- CdHgTe2 (P4/mmm): DFT-r2SCAN (remark: doubtful: it includes the strain energy of another functional's geometry) energy of mixing from CdTe and HgTe in the Fm-3m structure 1.773 meV/atom